Calculated properties

At the r2SCAN+D3(BJ) level, Bi2Si3S9 in P63/m shows an atomic volume of 25.8 Å³ per atom. According to rMS-RPBEl, W8SiC3 in R-3m has a R at 589 nm of 54.83 %, a n at 589 nm of 3.125, a k (589 nm) of 3.264, a n at 193 nm of 1.849 and a k (193 nm) of 2.683. At the PBE0-1/3+SOC level, Ge4H11NO2Te in Pmn21 shows a calculated Eg of 5.08 eV. At the PBEsol level, Co3NP in Cmcm (remark: without LO-TO splitting) shows a highest optical phonon frequency at Γ of 851 cm-1. According to vdW-DF-cx, AgCuO2 in P21/c (shear strain of +5.4% between the [100] and [010] directions) has a strain energy Es of 3.922 meV atom⁻¹ and a stress in shear of 2.083 GPa. According to r2SCAN, TlNiScF6 in P312 has a conduction-band effective mass of 4.68 m_0. According to PBEsol, Ag3CuSe2 in R32 has a mean density of states in a window of roughly ±0.2 eV centred on EF of 0.052 states/eV per atom. At the r2SCAN level, Mg2Sc2Pd3Pt9 in Fmm2 shows an atomic volume of 15.4 Å³ per atom. According to Stillinger-Weber (force field), zinc-blende CdS in F-43m has a polycrystalline P-wave velocity of 4.913 km s⁻¹, a polycrystalline transverse sound velocity of 2.937 km s⁻¹ and a Debye temperature from elastic wave velocities of 331.6 K. When CdS (P63mc) is measured, the transverse speed of sound is 1.76 km/s. When CdS (hexagonal, P63mc) is measured, the Debye temperature is 215 K. When CdS (hexagonal, point group 6mm, P63mc) is measured, the longitudinal speed of sound is 4500 m/s, or 4.5 km/s (single crystal, extensional mode). According to PET-OMAD-S (machine-learned potential), Ca3In2Ge4 in C2/m has an atomic volume of 23.7 Å³ per atom. According to PBEsol, Ag2HgPbS2Te2 in C2 has an atomic volume of 28.8 Å³ per atom. According to r2SCAN, Ni7PtSn8 in P-3m1 (under uniaxial strain of -2.25% in the [1-100] direction, other dimensions fixed) has a calculated Eg of 0.00 eV. At the LDA level, IrAgZnGa in F-43m shows a heat of formation of -0.14 eV per atom. According to WC, Li2Ta2Se3S in P3m1 has a conduction-band effective mass of 0.44 m_0. According to evGW0@PBEsol, SnH4 in C2/c has a calculated Eg of 7.52 eV. At the LDA level, Fe7Ni in Pmmm ((001) biaxial strain, ε = -1.5%) shows a mean density of states in a window of roughly ±0.2 eV centred on EF of 1.187 states/eV per atom, an electron spin polarization in an energy window around EF of -15.63 % and a largest single-site spin moment (m_max) of 2.610 μB.